DFT results

Within HSE06 ΔSCF on r²SCAN+rVV10 geometries, an O atom (in C5MoO5; bonded to C; O-C 1.15 Å) of the adsorbed product of the step Mo(CO)6 → Mo(CO)5* + CO on OH-terminated m-HfO2(-111) (terminal OH: 2.3 nm⁻², bridging OH: 2.3 nm⁻²) (coverage 0.76 per nm²) (remark: its lab check passed, but had no case like this; the product may have lower forms) is found to have a core-level O 1s binding energy (from the vacuum level of the adsorbate-free surface, calibrated to one measured line) of 537.77 eV and a core-level O 1s binding-energy shift (relative to the substrate's own line) of 2.57 eV.
A surface O atom (bonded to Si, and to Si of the adsorbate; 0.3 Å below the adsorbate-free surface's top heavy atom) beside the adsorbed product of the step O-Si(nPr)Cl2* + H → O-SiCl2* + C3H8 (earlier: Si(nPr)Cl3 binds at O-H and loses Cl as HCl) on (101) surface of α-cristobalite SiO2 with a single-silanol density of 4.9 nm⁻² (coverage 0.61 per nm²) was studied in HSE06 ΔSCF on r²SCAN+rVV10 geometries (remark: its lab check passed, but had no case like this; the product may have lower forms), where its core-level O 1s binding energy (from the vacuum level of the adsorbate-free surface, calibrated to one measured line) equals 538.23 eV and its core-level O 1s binding-energy shift (relative to the substrate's own line) equals 0.28 eV.
A surface O atom (bonded to H and 2 Al, and to Hf of the adsorbate; donating an H bond to O; 1.3 Å below the adsorbate-free surface's top heavy atom) beside intact adsorbed HfBr4 on a-Al2O3 (7.2 OH/nm²) (coverage 0.90 per nm²) was studied in HSE06 ΔSCF on r²SCAN+rVV10 geometries (remark: its lab check passed, but had no case like this; one small patch, and a learned potential made the glass; the surface is metastable, as it has a lower form; a bond of the surface opens), where its core-level O 1s binding energy (from the vacuum level of the adsorbate-free surface, calibrated to one measured line) equals 537.29 eV and its core-level O 1s binding-energy shift (relative to the substrate's own line) equals 1.30 eV.